DFT results

YAgSe2(001) slab (space group P212121), 20.4 Å slab
functional: HSE03
computed band gap: 1.96 eV

Nb4N5(100) slab (space group I4/m), 13.7 Å slab
functional: HSE06 hybrid DFT
computed band gap: 0.00 eV